First-principles data

According to LDA, ordered Hg0.5Zn0.5S0.5Se0.5 (space group R3m) (remark: doubtful: the gap is so narrow that the bands may be inverted) has an electron effective mass of 0.03 electron masses.
According to PBE, the (100) surface of CrCTe (space group Pmn21) (8.5 Å film) has a density of states within about 0.2 eV of the Fermi level of 0.380 states/eV per atom, a spin polarisation near the Fermi level of 75.87 % and a largest spin moment on one atom of 2.252 μB.
At the PBE level, a (001) surface slab of lead (about 7 Å thick, with Ge for the outermost Pb) shows a work function of 4.0 eV.
According to PBEsol, ordered In0.4Ga0.4Al0.2P(010) (space group Cm) (6.0 Å film) has an ionization energy of 5.4 eV.